First-principles data

An O atom (bonded to 2 In, 1 Ga and 1 Zn; to 2 In and 2 Zn without the defect; 2.20 Å from the defect) at an O vacancy (charge 0; the missing O was bonded to 2 In and 1 Ga; nearest metals In at 1.7 Å, In at 1.8 Å, Ga at 2.2 Å, Ga at 2.9 Å and In at 3.4 Å) in a-InGaZnO4 (low density, 5.24 g/cc) was studied in r2SCAN meta-GGA (remark: not checked against measurements; a learned potential made the glass; with the core hole its sign may differ), where its initial-state O 1s core-level binding energy shift relative to the O average in the defect-free film equals -0.22 eV and its initial-state ΔBE(O 1s) vs. the same atom without the defect equals 0.02 eV.